crystal; system; method; remark; a_iso(¹¹⁵In) [MHz]; smallest-magnitude eigenvalue of the In-115 hyperfine matrix [MHz]; principal hyperfine parameter Aii of ¹¹⁵In (second largest in magnitude) [MHz]; principal ¹¹⁵In hyperfine coupling constant of greatest magnitude [MHz]
low-density amorphous structure of InGaZnO4 at 5.24 grams per cubic centimetre; "In atom (neighbours O at 2.10, 2.14, 2.18, 2.20, 2.22 and 2.28 Å; nearest metal Ga at 2.86 Å; 4.01 Å from the defect) at an O vacancy (charge +1; the missing O was bonded to 2 In and 1 Ga; nearest metals In at 2.4 Å, In at 2.5 Å, Ga at 3.1 Å, Ga at 3.1 Å and In at 3.5 Å)"; LAK on r2SCAN geometries; "not checked against measurements; a learned potential made the glass; the isotropic part lacks core polarization; this form is never the stable one in HSE06"; 127; 124; 124; 134